Calculated properties

With DFT-HSE06, we obtain for triclinic GaAlTeSSe (P1, triclinic) a formation energy of -0.7 eV/atom.
Calculations on rhombohedral MgHgS2 (R-3m, rhombohedral) with r2SCAN+D3(BJ) yield a total (electronic + ionic) dielectric constant of 8.